Computed values

crystal & case & functional & remark & harmonic wavenumber [cm-1] \\
\hline
Q³ α-cristobalite SiO$_2$(101) surface (4.9 SiOH nm⁻²) & band of the antisymmetric Si-O stretch of O bonded to two Si (one mode per cell) at the reacting site before the step O-SiMe3* + SiH2Cl2 → O-SiH2Cl* + SiMe3Cl (earlier: SiMe3(NMe2) binds at O-H and loses NMe2 as HNMe2), 1.6 nm² supercell & rev-vdW-DF2 & such values missed their lab check in r2SCAN+rVV10 & 1041 \\